First-principles data

At the a dielectric-dependent hybrid + SOC level, the La₀.₅Y₀.₅ScO₃–NaNbO₃ heterointerface, strained to NaNbO₃ (001) shows a VBM of La₀.₅Y₀.₅ScO₃ relative to NaNbO₃ of 0.353 eV, a theoretical band gap of La₀.₅Y₀.₅ScO₃ of 6.37 eV and a theoretical band gap of NaNbO₃ of 3.53 eV. At the a dielectric-dependent hybrid + SOC level, the LaScO₃–K₀.₅Na₀.₅TaO₃ heterointerface, strained to K₀.₅Na₀.₅TaO₃ (001) shows a VBM of LaScO₃ relative to K₀.₅Na₀.₅TaO₃ of 0.216 eV, a theoretical band gap of LaScO₃ of 6.21 eV and a theoretical band gap of K₀.₅Na₀.₅TaO₃ of 3.95 eV.